Simulation summary

compound; system; method; remark; CBM weight on Zn [%]; energy of the minority-spin conduction band edge relative to the majority-spin edge [eV]
γ-InSe (R3m) with Zn on 6.25% of the In sites (1.1×10²¹ cm⁻³); bulk layered crystal, periodic array of neutral dopants, site beside 3 Se and 1 In (in its layer's lower half, along z), at the undoped r2SCAN+rVV10 lattice, site symmetry 3m, no spin-orbit coupling; TASK on r²SCAN+rVV10 geometries; "not checked against measurements; another form is close in energy, and other methods may prefer it"; 0.8; 0.005